formula, space group, system, theory, remark, highest zone-center phonon [cm⁻¹]
FeSe, -, "two-dimensional crystal, under an in-plane biaxial strain of -0.8%", DFT (PBEsol), doubtful; without LO-TO splitting, 352
trigonal AlGaP2, #156, +3% uniaxial strain parallel to [0001], DFT-LDA, without LO-TO splitting, 434